* HCOOH adsorbed on Mo(321): rev-vdW-DF2 zero-point energy change on adsorption 0 eV, net Bader charge on the adsorbate -0.77 e, work function change on adsorption (one adsorbate per 1.11 nm²) 0.02 eV, highest harmonic wavenumber of the adsorbate 3480 cm-1
* Al(N(CH3)2)2(EtCp) adsorbed on Al-terminated RuAl(100): rev-vdW-DF2 zero-point energy change on adsorption -0.02 eV, net Bader charge on the adsorbate -1.92 e, work function change on adsorption (one adsorbate per 1.61 nm²) -0.48 eV, highest harmonic wavenumber of the adsorbate 3071 cm-1
* surface-bound Al(CH3)I2 on aluminum-terminated Al3Ti(110): rev-vdW-DF2 (remark: some starts fell apart, so it may be short-lived) zero-point energy change on adsorption 0 eV, net Bader charge on the adsorbate -1.01 e, work function change on adsorption (one adsorbate per 1.4 nm²) 0.37 eV, highest harmonic wavenumber of the adsorbate 3014 cm-1
* surface-bound CH3CH(CH3)NCCH2 on silicon-terminated NiSi2(111): rev-vdW-DF2 zero-point energy change on adsorption 0.06 eV, net Bader charge on the adsorbate -1.84 e, work function change on adsorption (one adsorbate per 1.15 nm²) -0.58 eV, highest harmonic wavenumber of the adsorbate 3020 cm-1